First-principles data

beta-cristobalite silicon dioxide in I-42d
functional: r²SCAN
high-frequency relative permittivity: 2.13
lowest zone-centre optical mode frequency: 118 cm-1
highest Γ-point phonon frequency including LO–TO splitting: 1259 cm-1
experimental value: SiO2 (amorphous): electronic permittivity = 2.25

Al<sub>7</sub>O<sub>23</sub>P<sub>5</sub> in C2
functional: r²SCAN
high-frequency relative permittivity: 2.35
lowest zone-centre optical mode frequency: 42 cm-1
highest Γ-point phonon frequency including LO–TO splitting: 1241 cm-1

AlCa<sub>2</sub>NaSe<sub>4</sub> in Pmn2<sub>1</sub>
functional: r²SCAN
high-frequency relative permittivity: 4.91
lowest zone-centre optical mode frequency: 57 cm-1
highest Γ-point phonon frequency including LO–TO splitting: 375 cm-1
mean wavenumber of the polar vibrational modes: 126 cm-1

ZnLuF<sub>5</sub> in C2/c
functional: PBE0
high-frequency relative permittivity: 1.83
lowest zone-centre optical mode frequency: 37 cm-1
highest Γ-point phonon frequency including LO–TO splitting: 585 cm-1